DFT results

Within PBE, TiGe3O8 (space group C2/m, #12) (at the lattice parameters of TiSi3O8) is found to have a calculated lowest direct bandgap of 2.444 eV.